Mo(CO)6 on the 2×1 reconstructed Si(100) surface terminated by one Cl per dimer atom, molecular adsorbate, areal density 0.85 nm⁻² by r2SCAN+rVV10 → surface distortion energy 0.00 eV, energy cost of distorting the adsorbate from its free geometry to its adsorbed geometry 0.00 eV, E_int between the deformed adsorbate and surface -0.33 eV, Ec^nl contribution to E_ads -0.26 eV